low-density amorphous structure of InGaZnO4 at 5.24 grams per cubic centimetre, Ga atom (bonded to 4 O; 3.17 Å from the defect) at an O vacancy holding one H (charge +1; as H on metal; the missing O was bonded to 2 In and 1 Zn; nearest metals In at 2.0 Å, In at 2.1 Å, Zn at 2.2 Å, Zn at 3.1 Å and Ga at 3.2 Å) by HSE06 on r²SCAN geometries (remark: such values missed their lab check; a learned potential made the glass) -> quadrupole coupling C_Q of ⁷¹Ga 23.1 MHz
baddeleyite-type hafnia, substitutional Ni impurity at the Hf site, μ_tot(q = -1) = 1 μB, μ_tot(q = -2) = 2 μB by r2SCAN (remark: the spin is unsure; such barriers missed their lab check, and real ones can be far lower) -> classical capture barrier from the configuration-coordinate curves (electron capture at charge -1) 1.21 eV, Marcus capture barrier (electron capture at charge -1) 1.42 eV
Si(110), with one H on each top Si atom, after replacing 4.8 H per nm² by F, removal of one surface atom as SiF2(g), 1.25 nm² cell by HSE06//r²SCAN+rVV10 (remark: not checked against measurements; an upper bound) -> removal energy (at the easiest site found, with any ligands taken from the surface) 4.27 eV
clean W(110), inhibitor layer of (diethylamino)trimethylsilane (bound by SiMe3(NEt2) → SiC7H18N* + ½ H2), supercell area of 1.48 nm² by optB88-vdW//r²SCAN+rVV10 (remark: r2SCAN+rVV10 missed its lab check on layers' densities and losses; its electronic state is in doubt) -> reaction energy per added molecule (from 2 to 2.7 per nm²) 0.06 eV
decomposition of adsorbed SiI2OCH(CH2N(CH3)2)(CH3) to adsorbed dmap and adsorbed SiI2 on the Ni/Si-terminated (111) surface of NiSi, dmap: 1-dimethylamino-2-propoxide by RPBE//rev-vdW-DF2 (remark: not checked against measurements; the surface itself rearranges; a bond is so stretched that an adsorbate may be little more than its pieces) -> reaction energy (each species adsorbed separately) -0.49 eV
OH-terminated SiO2(101) (α-cristobalite, single silanols, 4.9 OH nm⁻²), etch step (*O)3Si(NH2) + HF(g) → (*O)3SiF + NH3(g) (HF replacing NH2), in-plane cell area of 1.63 nm² by HSE06-D3(BJ)//r²SCAN+rVV10 (remark: not checked against measurements) -> adsorption energy before reaction (negative if bound) -0.80 eV, reaction energy (from the separated reactants to the separated products) -0.64 eV, reaction energy (from the separated reactants to the adsorbed products, before desorption) -0.94 eV, desorption energy of the gaseous product 0.29 eV
the reaction Al(CH3CH(CH2)CH3)3* → Al(CH3CH(CH2)CH3)2* + CH3CH(CH2)CH3* on Al-terminated RuAl(100) by r²SCAN+rVV10//rev-vdW-DF2 (remark: this method puts whole depositions too far uphill) -> reaction energy (each species adsorbed separately) 0.11 eV
CCH2CH2CO* → CCHCH2CO* + H* on Ru(0001) by r²SCAN+rVV10//rev-vdW-DF2 (remark: not checked against measurements) -> reaction energy (each species adsorbed separately) -0.07 eV
β-silicon nitride, pair made of a substitutional Mg impurity at the Si site and a N vacancy, charge +1, on the N site with 3 Si at 1.73 Å, atom: Mg with 3 N at 1.90 to 1.91 Å, part of the defect by PBEsol ΔSCF on r²SCAN geometries (remark: such values missed their lab check, which had only other elements; the frozen core may make Mg's shifts 10 to 20% too large) -> core-level Mg 2p binding-energy shift (relative to Mg on Si's site at charge -2) 2.66 eV
free-standing rutile (P42/mnm) TiO2(100) slab with 8 cation layers, before adsorption by r²SCAN+rVV10 (remark: not checked against measurements; these methods wrongly put other TiO2 phases below rutile) -> energy relative to the bulk rutile (P42/mnm) phase 246.5 meV per cation
the reaction Ti(CH3NCH2)(N(CH3)2)* → Ti(N(CH3)2)* + CH3NCH2* on Si/Ti-terminated C54-TiSi2(131) (axes a < b < c) by harmonic transition-state theory on rev-vdW-DF2 (remark: this method missed its lab check on barriers; the barrier may be too low, as DFT didn't follow the whole path) -> log10 of the forward rate constant in s⁻¹ (200 °C) -4.1, log10 of the forward rate constant in s⁻¹ (300 °C) -1.2, log10 of the forward rate constant in s⁻¹ (400 °C) 0.8, log10 of the backward rate constant in s⁻¹ (300 °C, per site at unit coverages) 7.8
hydroxylated alpha-Al2O3 (0001) surface with 15.3 bridging OH groups per square nanometre, reaction (O)2AlMe* + H2O → (O)2Al(OH)* + CH4 (co-reactant's ligand exchange; following O-H* + AlMe3 → O-AlMe2* + CH4 and then O-H* + O-AlMe2* → (O)2AlMe* + CH4; the grafted Al is bonded to one Al, two O and one OH of the surface), surface supercell of 1.37 nm² by r²SCAN+rVV10 (remark: this method missed its lab check on barriers; a higher saddle may lie on the way) -> activation barrier (from the adsorbed state) 1.16 eV, transition-state energy (relative to the separated reactants) 0.48 eV, reverse barrier (from the adsorbed products) 1.61 eV
NiSi2 (nickel disilicide) (Fm-3m, cubic), carbon atoms randomly occupying silicon lattice sites, 5.8 defects per 100 lattice sites, i.e. 9% of the Si sublattice, static lattice, directionally averaged by LDA + Kubo-Greenwood on PBEsol geometries (remark: not checked against measurements; over 15% unsure, as the sampled cells differ; many defects may have changed form on relaxing) -> residual resistivity 89.9 μΩ cm, residual resistivity per defect concentration 16 μΩ cm per % of sites
gas-phase dissociative electron attachment e⁻ + Zr(NH2)2(NMe2) → Zr(NH2)(NMe2)⁻ + NH2 by CCSD(T)//ωB97X-D3(BJ) (remark: not checked against measurements) -> thermochemical threshold energy at 0 K 3.95 eV
gaseous InH2(NHtBu)⁺, doublet, cation of: (tert-butylamido)dihydridoindium by ωB97X-D3(BJ) -> Hirshfeld charge on the In atom 0.69 e, Hirshfeld charge on each lone H on the central In -0.07 e, Hirshfeld charge on the tert-butylamido ligand 0.46 e, Hirshfeld spin population on the In atom 0.02, Hirshfeld spin population on each lone H on the central In 0.01, Hirshfeld spin population on the tert-butylamido ligand 0.96
free pair of neutral krypton and strontium atoms, b = 0 trajectory on the lowest electronic state found, as a function of relative translational energy by scalar-relativistic r²SCAN (remark: not checked against measurements) -> distance of closest approach (at 1 eV) 2.606 Å, distance of closest approach (at 3 eV) 2.254 Å, distance of closest approach (at 10 eV) 1.888 Å, distance of closest approach (at 30 eV) 1.552 Å, distance of closest approach (at 100 eV) 1.188 Å, distance of closest approach (at 300 eV) 0.889 Å
SiH3Cl(a) → SiH2Cl(a) + H(a) on Si-terminated t-MoSi2(112) predosed to a coverage of 14.5 F atoms/nm², A = 1.24 nm² by harmonic transition-state theory on r²SCAN+rVV10//rev-vdW-DF2 (remark: the same calculation in rev-vdW-DF2 missed its lab check on clean surfaces' barriers; the surface itself rearranges; the layer has a lower arrangement that the search missed; the layer rearranges into a higher form than its reference, and a lower one may exist; may include a further rebuilding of the surface) -> log10 of the forward rate constant in s⁻¹ (200 °C) -2.7, log10 of the forward rate constant in s⁻¹ (300 °C) -0.1, log10 of the forward rate constant in s⁻¹ (400 °C) 1.7
diamond (carbon), substitutional As, charge 0, spin 1/2, about C3v symmetry, nucleus: C with 4 C at 1.54 to 1.56 Å, 2.93 Å from the atom with the most spin, mean of 3 alike by HSE06 (remark: the cell is far too small for this state) -> principal ¹³C hyperfine value (smallest in size) 26.9 MHz, principal ¹³C hyperfine value (middle in size) 27.2 MHz, principal ¹³C hyperfine value (largest in size) 27.6 MHz, core-polarization part of the isotropic ¹³C hyperfine coupling 0.92 MHz
gas-phase dissociative electron attachment e⁻ + In(OiPr) → In⁻ + OiPr by r²SCAN-D4//ωB97X-D3(BJ) (remark: not checked against measurements; an atom's spin-orbit lowering may be too small) -> thermochemical threshold energy at 0 K 2.92 eV
wurtzite AlN (P63mc), interstitial Zn, neutral by r²SCAN + T-matrix (remark: not checked against measurements) -> resonant phonon-scattering frequency 2.6 THz
reaction Mo(N(CH3)2)2* + O* → Mo(CH3NCH2)(N(CH3)2)* + OH* on Mo(110) by r²SCAN+rVV10//rev-vdW-DF2 (remark: the same calculation in rev-vdW-DF2 missed its lab check) -> activation barrier from the separately adsorbed reactants 1.55 eV
polar orthorhombic (Pca21) ZrO2 with Gd on 6.25% of the cation sites and compensating vacancies on 1.56% of the O sites, (111) film at +1% biaxial strain, one quasi-random Zr30Gd2O63 cell, uniform polarization reversal with the polar and spacer layers swapping roles by r2SCAN (remark: the same calculation in r2SCAN+rVV10 missed its lab check; real films switch at far lower fields) -> intrinsic coercive field from the path's steepest slope (forward) 4.7 MV/cm, intrinsic coercive field from the path's steepest slope (backward) 5.2 MV/cm
oxygen vacancy near the a-HfO2/a-In3GaZn2O8 interface, 1.2 Å into the amorphous In3GaZn2O8 from interface 1, total charge +1, reaction: H in the O vacancy → the vacancy + H on a nearby anion by r²SCAN + transition-state theory with a kT/h prefactor (remark: one path at one site in one model; not checked against measurements) -> log10 of the zero-point-corrected forward rate per second (at 125 °C) 2.9, log10 of the zero-point-corrected forward rate per second (at 400 °C) 7.2
monoclinic zirconium dioxide (P2_1/c, monoclinic), substitutional Os impurity at the Zr site, μ_tot(q = 0) = 2 μB, μ_tot(q = -1) = 1 μB by HSE06 (remark: the host also self-traps holes; such values missed their lab check) -> emission width at 0 K (hole capture at charge -1) 0.51 eV